DFT results

According to r2SCAN, an O atom (bonded to 2 In and 2 Zn; 3.69 Å from the defect) at interstitial H (charge +1; as a hydroxyl; nearest metals Zn at 2.3 Å, In at 2.6 Å, In at 2.8 Å, Ga at 2.8 Å and Zn at 3.3 Å) in In-Ga-Zn oxide (amorphous, 1:1:2 metal atomic ratio) (remark: such values missed their lab check; a learned potential made the glass; the sign means little, as η is near 1) has a NQCC C_Q for ¹⁷O of -1.87 MHz and an asymmetry parameter η of the electric field gradient tensor of 0.98.

At the r²SCAN with semicore states level, an O atom (bonded to 1 In, 1 Ga and 1 Zn at 1.85 to 2.21 Å) in In-Ga-Zn oxide (amorphous, 2:1:3 metal atomic ratio) (defect-free, melt-quenched sample 1) (remark: such values missed their lab check; a learned potential made the glass) shows a NQCC C_Q for ¹⁷O of 4.43 MHz.

According to HSE06 on r²SCAN geometries, an O atom (bonded to 3 Ga; 3.40 Å from the defect) at interstitial H (charge -1; as H on metal; nearest metals Ga at 1.6 Å, Zn at 2.5 Å, Zn at 2.8 Å, Ga at 3.1 Å and Ga at 3.2 Å) in amorphous InGaZnO4 quenched at 270 K/ps (remark: such values missed their lab check; a learned potential made the glass; usually not the lowest form at this charge) has a NQCC C_Q for ¹⁷O of 6.62 MHz.

According to HSE06 on r²SCAN geometries, an O atom (bonded to 3 In and 1 Zn; 3.87 Å from the defect) at interstitial H (charge +1; as a hydroxyl; nearest metals In at 2.6 Å, In at 2.6 Å, Zn at 2.7 Å, Zn at 2.8 Å and Zn at 3.0 Å) in a-In-Zn-O (cation ratio In:Zn = 2:1) (remark: such values missed their lab check; a learned potential made the glass; includes a lasting rearrangement of the glass; the sign means little, as η is near 1) has a NQCC C_Q for ¹⁷O of -3.31 MHz.

According to r2SCAN, an O atom (bonded to 4 Zn; 3.93 Å from the defect) at interstitial H (charge -1; as a hydroxyl; nearest metals Zn at 2.3 Å, Zn at 2.3 Å, Zn at 2.6 Å, Zn at 2.7 Å and Zn at 2.9 Å) in amorphous In-Zn oxide (In:Zn = 1:5) (remark: such values missed their lab check; a learned potential made the glass; it may ionize in a larger cell; metals trap two of the electrons, and in HSE06 such forms are almost never as stable as charge +1) has a NQCC C_Q for ¹⁷O of -1.75 MHz and an asymmetry parameter η of the electric field gradient tensor of 0.74.

According to LAK on r²SCAN geometries, an O atom (bonded to 2 In and 1 Ga at 1.83 to 2.13 Å) in In-Ga-Zn oxide (amorphous, 1:4:1 metal atomic ratio) (defect-free, melt-quenched sample 2) (remark: such values missed their lab check; a learned potential made the glass; the sign means little, as η is near 1) has a NQCC C_Q for ¹⁷O of -3.90 MHz.

According to LAK on r²SCAN geometries, an O atom (bonded to 2 In and 1 Zn; 3.10 Å from the defect) at interstitial H (charge -1; as a hydroxyl; nearest metals Zn at 2.5 Å, In at 2.6 Å, In at 2.6 Å, In at 3.0 Å and In at 3.3 Å) in amorphous In-Ga-Zn oxide (In:Ga:Zn = 10:1:1) (remark: such values missed their lab check; a learned potential made the glass; it may ionize in a larger cell; metals trap two of the electrons, and in HSE06 such forms are almost never as stable as charge +1) has a NQCC C_Q for ¹⁷O of 4.36 MHz.

At the LAK on r²SCAN geometries level, an O atom (bonded to 4 In at 2.13 to 2.34 Å) in amorphous In2O3 (defect-free, quenched sample 1) (remark: such values missed their lab check; a learned potential made the glass) shows a NQCC C_Q for ¹⁷O of -1.94 MHz.

According to r2SCAN, an O atom (bonded to 4 Zn; 3.67 Å from the defect) at interstitial H (charge -1; as a hydroxyl; nearest metals Zn at 2.4 Å, In at 2.5 Å, Zn at 2.6 Å, In at 2.6 Å and Zn at 2.8 Å) in a-In-Zn-O (cation ratio In:Zn = 1:3) (remark: such values missed their lab check; a learned potential made the glass; metals trap two of the electrons, and in HSE06 such forms are almost never as stable as charge +1; includes a lasting rearrangement of the glass) has a NQCC C_Q for ¹⁷O of -2.66 MHz and an asymmetry parameter η of the electric field gradient tensor of 0.53.

At the HSE06 on r²SCAN geometries level, an O atom (bonded to 1 In and 3 Ga; 3.92 Å from the defect) at an O vacancy holding one H (charge +1; as H on metal; the missing O was bonded to 2 In and 1 Ga; nearest metals Ga at 1.9 Å, In at 2.0 Å, In at 2.1 Å, Ga at 3.4 Å and In at 3.6 Å) in amorphous In-Ga oxide (In:Ga = 2:1) (remark: such values missed their lab check; a learned potential made the glass) shows a NQCC C_Q for ¹⁷O of 2.57 MHz.

According to HSE06 on r²SCAN geometries, an O atom (neighbours Ga at 1.85 Å (which has 4 O), In at 2.06 Å (4 O), In at 2.14 Å (5 O); 2.52 Å from the defect) at an O vacancy (charge 0; the missing O was bonded to 4 In; nearest metals In at 1.8 Å, In at 2.2 Å, In at 2.3 Å, In at 2.5 Å and In at 3.7 Å) in In-Ga-Zn oxide (amorphous, 5:1:3 metal atomic ratio) (remark: such values missed their lab check; a learned potential made the glass) has a NQCC C_Q for ¹⁷O of 6.55 MHz and an asymmetry parameter η of the electric field gradient tensor of 0.35.

According to r2SCAN, an O atom (bonded to 3 Ga; 3.78 Å from the defect) at an O vacancy holding one H (charge +1; as H on metal; the missing O was bonded to 3 Ga; nearest metals Ga at 1.8 Å, Ga at 2.0 Å, Ga at 2.0 Å, Zn at 3.2 Å and Ga at 3.4 Å) in a-Ga-Zn-O (cation ratio Ga:Zn = 5:1) (remark: such values missed their lab check; a learned potential made the glass; includes a lasting rearrangement of the glass) has a NQCC C_Q for ¹⁷O of 5.46 MHz and an asymmetry parameter η of the electric field gradient tensor of 0.70.